reaction Mo((CH3)3CN)2Cl* → Mo((CH3)3CN)2* + Cl* on Mo(110)
functional: rev-vdW-DF2
remark: the barrier may be too low, as DFT didn't follow the whole path
transition-state Mo–Cl bond length for the bond being broken: 3.07 Å
abs(ν_imag) at the TS, rigid slab: 67 cm⁻¹
net Bader charge of the adsorbate at the transition state: -1.88 e
ZPE correction to the forward barrier: -0.04 eV

*MoONCl₃ + *H → *MoONCl₂ + *HCl over Mo/N-terminated β-phase Mo₂N(001)
functional: rev-vdW-DF2
remark: the saddle is mainly another motion than the bond's breaking
transition-state Mo–Cl bond length for the bond being broken: 3.45 Å
r(Cl···H) of the newly forming bond in the transition structure: 1.31 Å
abs(ν_imag) at the TS, rigid slab: 199 cm⁻¹
net Bader charge of the adsorbate at the transition state: -2.01 e
ZPE correction to the forward barrier: 0.04 eV

the reaction MoCl4* + Si* → MoCl3* + SiCl* on Si-terminated hexagonal MoSi2(10-11)
functional: rev-vdW-DF2
remark: the surface itself rearranges
transition-state Mo–Cl bond length for the bond being broken: 2.90 Å
r(Cl···Si) of the newly forming bond in the transition structure: 3.14 Å
abs(ν_imag) at the TS, rigid slab: 40 cm⁻¹
net Bader charge of the adsorbate at the transition state: -1.49 e
ZPE correction to the forward barrier: -0.02 eV

the reaction MoOCl4* + H* → MoOCl3* + HCl* on Si-terminated Mo3Si(110)
functional: rev-vdW-DF2
remark: the saddle is only one stage's, and another may be higher; DFT didn't follow the whole path
transition-state Mo–Cl bond length for the bond being broken: 2.73 Å
r(Cl···H) of the newly forming bond in the transition structure: 1.66 Å
abs(ν_imag) at the TS, rigid slab: 871 cm⁻¹
net Bader charge of the adsorbate at the transition state: -1.25 e
ZPE correction to the forward barrier: -0.13 eV

MoOCl₄* + H* → MoOCl₃* + HCl* on Si-terminated Mo₅Si₃(110)
functional: rev-vdW-DF2
transition-state Mo–Cl bond length for the bond being broken: 3.96 Å
r(Cl···H) of the newly forming bond in the transition structure: 1.43 Å
abs(ν_imag) at the TS, rigid slab: 382 cm⁻¹
net Bader charge of the adsorbate at the transition state: -1.88 e
ZPE correction to the forward barrier: -0.09 eV